r2SCAN+rVV10//rev-vdW-DF2 predicts that CH₃OH* dissociation into CH₃O* + H* on the Ir(211) surface at an acac coverage of 1.6 nm⁻² (1.82 nm² cell, acac: acetylacetonate) (remark: the same calculation in rev-vdW-DF2 missed its lab check on clean surfaces' barriers; the layer has a lower arrangement that the search missed; the barrier may be too high, as the path starts above the reactants' lowest state; the search may have missed a lower arrangement of the layer; the clean surface's cell may differ in width) has a difference in gas-referenced transition-state energy between the covered and clean surfaces (covered − clean) of 0.18 eV.
rev-vdW-DF2 gives the reaction Rh(acac)(cod)* → Rh(cyclo[CCH2CH2CHCHCH2CH2CH])(acac)* + H* on Rh(211) precovered with 11.2 H per nm² (1.78 nm² cell, acac: acetylacetonate, cod: 1,5-cyclooctadiene) (remark: this method missed its lab check on clean surfaces' barriers; the clean surface was searched harder than the layer; it binds differently on the clean surface) a difference in gas-referenced transition-state energy between the covered and clean surfaces (covered − clean) of 1.20 eV.